Calculated properties

Formula, Space group, System, Method, Ionization energy [eV]
MgAl2Te4, I-4, (100) surface, r2SCAN+rVV10, 5.64
Bi₆UO₁₂ (112̄0), "R3̄, No. 148", -, DFT-r2SCAN, 5.34
ZnGa₄ON₄ (100), "Imm2, No. 44", -, DFT-r2SCAN, 5.23
AlAsO4, Cmmm, (010) surface, DFT-r2SCAN, 7.94
ZnBe2S3, Imm2, (010) surface, DFT-r2SCAN, 6.62
Sn₃W₂O₉ (0001), "P6₃/m, No. 176", -, DFT-r2SCAN, 7.51
ZnIn₂GeN₄ (102), "I4̄2m, No. 121", -, r2SCAN+rVV10, 5.30
La₂CuFeO₆ (112̄0), "R3̄, No. 148", -, DFT-r2SCAN, 5.30
FeCrO₃ (0001), "R3̄, No. 148", -, r2SCAN+U, 4.80
SrZnBiH (112̄0), "P3m1, No. 156", -, DFT-r2SCAN, 4.33
orthorhombic yttrium orthoferrite (121), -, -, r2SCAN+U, 6.02
BeAlRhSe₄ (110), "Imma, No. 74", -, DFT-r2SCAN, 5.58